Simulation summary

Formula  System  Method  Remark  Quadrupole coupling C_Q of ²H [MHz]  Field-gradient asymmetry η
amorphous InGaZnO4  H atom (neighbours Ga at 1.68 Å (which has 4 O), In at 2.07 Å (5 O); nearest O at 2.48 and 2.50 Å) at an O vacancy holding two H (charge +2; as one H on metal and a hydroxyl; the missing O was bonded to 2 In, 1 Ga and 1 Zn; nearest metals Ga at 2.0 Å, In at 2.2 Å, Zn at 2.5 Å, In at 2.5 Å and Zn at 3.2 Å)  HSE06 on r²SCAN geometries  such values missed their lab check, which had only other elements; a learned potential made the glass  0.047  0.62